First-principles data

Task: estimate the PBEsol+DMFT result for MnReB<sub>8</sub> [P2/m, #10] (at the lattice parameters of MnFeB<sub>8</sub>).
Answer: largest lasting moment of a d shell in the paramagnet 0.408 μB, largest instantaneous moment of a d shell 1.755 μB and mass enhancement of the quasiparticles 1.534